Simulation summary

r2SCAN+U predicts that Ni2LiNaF6 (R3, #146) has a nickel 3d occupation number per atom of 8.1, a barycentre of the filled part of the Ni 3d band referenced to the valence band edge E_v of -1.54 eV, a fluorine 2p occupation number per atom of 5.8 and a barycentre of the filled part of the F 2p band referenced to the valence band edge E_v of -2.85 eV.
DFT-HSE06 gives YRb2CsBr6 (P2_1/c, #14) a theoretical bandgap of 5.68 eV.
r2SCAN shifted to the HSE06 gap gives VAlO4 (C2/m, #12) a direct optical absorption onset E_onset at 1 μm⁻¹ of 3.97 eV, a theoretical absorption onset energy minus bandgap of 0.09 eV, a direct optical absorption onset E_onset at 10 μm⁻¹ of 4.08 eV, an α at 589 nm (direct transitions only) of 0.00 per μm and an ideal solar cell efficiency for a 0.5 μm thick absorber with direct absorption only of 0.0 %.
DFT-r2SCAN predicts that Ga3Mo2V4C3 (C2/c, #15) has an atomic volume of 12.2 Å³/atom.
DFT-r2SCAN predicts that Ni2PtSi4 (R-3m) has an unscreened Drude ħω_p of 6.41 eV, a minimum unscreened plasma energy over polarizations of 4.22 eV, an energy of the lowest plasmon mode of 19.67 eV, a −ε_1/ε_2 at 633 nm of 0.08, a solar absorptance at zero transmittance of 42 % and a luminous transmittance T_lum for a 10 nm thin film of 35 %.
r2SCAN+rVV10 gives Sn2Ga2Se5 (Pna2_1, #33) an electron effective mass m_e* along the b direction of 0.28 m_e, an electron m* (∥ c) of 0.40 m_e and an effective electron mass in the a direction of 2.1 m_e.
DFT-r2SCAN predicts that CoRuSb6 (C2/m) has a theoretical bandgap of 0.00 eV.
DFT-r2SCAN predicts that CoIn3 (P42/mnm) has an absorptive part of the interband relative permittivity at 0.5 eV of 54, an absorptive part of the interband relative permittivity at 0.75 eV of 24, an absorptive part of the interband relative permittivity at 1 eV of 15, an absorptive part of the interband relative permittivity at 1.25 eV of 18, an absorptive part of the interband relative permittivity at 1.5 eV of 19 and an absorptive part of the interband relative permittivity at 2 eV of 23.
DFT-r2SCAN gives Ag2Pt3Pd3 (C2/m, #12) a smallest platinum–platinum separation d_min of 2.64 Å, a smallest silver–silver separation d_min of 2.78 Å and a distance between the nearest palladium and platinum atoms of 2.78 Å.
DFT-r2SCAN gives Sc2ZrRh3Si3 (Amm2) a size of the Zr NMR quadrupolar coupling C_Q of 4.03 MHz and a highest pure quadrupole resonance frequency of zirconium of 1.19 MHz.
DFT-r2SCAN predicts that GaHo (Cmcm, #63) has a 5d-projected local density of states at the Fermi level per eV per holmium atom of 0.77, a 4s-projected local density of states at the Fermi level per eV per gallium atom of 0.008 and a 4p-projected local density of states at the Fermi level per eV per gallium atom of 0.26.
DFT-HSE06 predicts that MgYTlCl6 (P-31c, #163) has a theoretical bandgap of 5.36 eV.
DFT-r2SCAN predicts that PtMg5 (Pmma, #51) has an absorptive part of the interband relative permittivity at 3 eV of 4.3 and an absorptive part of the interband relative permittivity at 5 eV of 2.1.
r2SCAN+rVV10 predicts that BaAg2Rb2Cl6 (C2/m, #12) has a ΔE(VB1–VB2) of 0.10 eV.
r2SCAN+rVV10 predicts that Tl2RbSF (P2_1/m, #11) has a distance between the nearest thallium and fluorine atoms of 2.54 Å, a distance between the nearest rubidium and fluorine atoms of 2.71 Å and a distance between the nearest thallium and sulfur atoms of 2.89 Å.
DFT-r2SCAN gives SnHf4C3 (P6_3/mmc, #194) an average interband dielectric loss factor ε″ over the 800–2500 nm band of 24.
r2SCAN+rVV10 gives EuPo (Fm-3m, #225) a real dielectric function ε_1(633 nm) of 7.3 and an imaginary part of the dielectric constant at a wavelength of 633 nm of 1.8.
r2SCAN+U+rVV10 gives CsTl2Mn3Cl9 (R-3m) a ΔE to next VB (same spin) of 0.00 eV.
r2SCAN+rVV10 gives UBa2Se2S2 (I4/mmm, #139) a real dielectric function ε_1(633 nm) of 7.0 and an imaginary part of the dielectric constant at a wavelength of 633 nm of 0.34.
DFT-r2SCAN predicts that Zr2Zn3Al (Fmmm) has an absorptive part of the interband relative permittivity at 0.5 eV of 32, an absorptive part of the interband relative permittivity at 0.75 eV of 24, an absorptive part of the interband relative permittivity at 1 eV of 26, an absorptive part of the interband relative permittivity at 1.25 eV of 22, an absorptive part of the interband relative permittivity at 1.5 eV of 19 and an absorptive part of the interband relative permittivity at 2 eV of 17.
DFT-r2SCAN gives Cu3Pd4Sb (Pmma, #51) an absorptive part of the interband relative permittivity at 3 eV of 10 and an absorptive part of the interband relative permittivity at 5 eV of 5.5.
r2SCAN+rVV10 predicts that CeI2F (P63/mmc) has a conduction-band effective mass parallel to the ab plane of 29 m_e.
r2SCAN+U predicts that Fe2OF3 (C2, #5) has a distance between the nearest iron and oxygen atoms of 1.89 Å and a distance between the nearest iron and fluorine atoms of 1.99 Å.
DFT-r2SCAN predicts that ScTi2Co2 (P4/mbm) has an absorptive part of the interband relative permittivity at 3 eV of 20 and an absorptive part of the interband relative permittivity at 5 eV of 7.9.